{"formula": "LaSc5Zn4", "sg": "P4/mmm, No. 123", "case": "(101) slab, 9.8 Å thick layer", "xc": "r2SCAN meta-GGA", "surface energy [J/m²]": 1.43}
{"formula": "2H-YCuO2", "sg": "P63/mmc", "case": "(11-20) surface, 3.5 Å film", "xc": "r2SCAN+D3(BJ)", "remark": "doubtful: it includes the strain energy of another functional's geometry", "surface energy [J/m²]": 1.07}